Formula	Space group	Functional	Ca3As2P–Sr3As2P mixing energy (P-62m endmembers as reference) [meV atom⁻¹]
orthorhombic SrCa2As2P	No. 38	HISS+SOC	9.519